Simulation summary

Compound  Space group  Method  Absorption threshold for vertical transitions at α = 1 μm⁻¹ [eV]  Calculated onset energy in excess of the band gap Eg [eV]  Absorption threshold for vertical transitions at α = 10 μm⁻¹ [eV]  Direct optical absorption coefficient α at λ = 589 nm [per μm]  Maximum theoretical PV efficiency for a 0.5-micrometer-thick absorber (direct absorption only) [%]
CsNiTiOF₅  Imma  r2SCAN+U shifted to the HSE06 gap  4.58  0.03  4.87  0.00  0.0
C₁₄H₁₀O₂  P1̄  r2SCAN+rVV10 shifted to the HSE06 gap  3.33  0.00  3.49  0.00  2.1
Bi₃ScMo₂O₁₂  C2/c  r2SCAN shifted to the HSE06 gap  3.91  0.04  3.98  0.00  0.1
Ra₂SrNpO₆  P2₁/c  r2SCAN shifted to the HSE06 gap  5.21  0.85  5.35  0.00  0.0